In5P2Sb3 (No. 119) by r2SCAN (remark: doubtful: the gap is so narrow that the bands may be crossed or inverted) -> theoretical lowest direct bandgap 0.048 eV